Computed values

Compound & System & Functional & Remark & IR intensity per cell with the field normal to the surface [km/mol] \\
\hline
α-cristobalite SiO2(101) with 4.9 single silanols per nm² & band of the O-H stretch of weakly hydrogen-bonded OH bonded to Si (one mode per cell) at the reacting site before the step O-HfCl3* + iPrOH → O-HfCl2(OiPr)* + HCl (earlier: HfCl4 binds at O-H and loses Cl as HCl), 1.6 nm² cell & r2SCAN+rVV10 & not checked against measurements & 2.7 \\